First-principles data

Formula, Symmetry, System, Functional, Remark, Result
W2SeTe3, P2/m, "sheet, 4 layers", TASK, -, ionization energy 4.35 eV
tetragonal GdPtSi, I4₁md, "(110) face, 11.6 Å film", GGA-PBEsol, -, surface energy 1.40 J/m²
LaAuCu2, R3m, "(11-20) surface, 4.3 Å film", optPBE-vdW, doubtful: it includes the strain energy of another functional's geometry, surface energy 1.08 J/m²
trigonal BeTlSbCl₆, P3, -, HSE12s, -, electron effective mass 1.33 electron masses